formula  space group  case  functional  remark  result
SiO2  I-42d  aluminum incorporated on the silicon sublattice  r2SCAN with HSE06 band edges  further charges may be stable  unpaired electron number in the q = 0 state 1; unpaired electron number in the q = -1 state 0.00
β-FeSi2  -  nitrogen incorporated on the silicon sublattice, site 16g at 0.13 0.23 0.45  r2SCAN with HSE06 band edges  -  unpaired electron number in the q = +1 state 2; unpaired electron number in the q = 0 state 1; unpaired electron number in the q = -3 state 0.00
Ca2BiF  P2_1/c  tin incorporated on the bismuth sublattice  r2SCAN+rVV10 with HSE06 band edges  further charges may be stable  unpaired electron number in the q = 0 state 1; unpaired electron number in the q = -1 state 0.00
tetragonal BaTiO3  P4mm  interstitial chromium  r2SCAN with HSE06 band edges  further charges may be stable; By its imaginary polar vibration the perfect crystal would distort at 0 K, and these numbers are for the undistorted form  unpaired electron number in the q = +6 state 0.00; unpaired electron number in the q = +5 state 1; unpaired electron number in the q = +4 state 2; unpaired electron number in the q = +3 state 3; unpaired electron number in the q = +2 state 4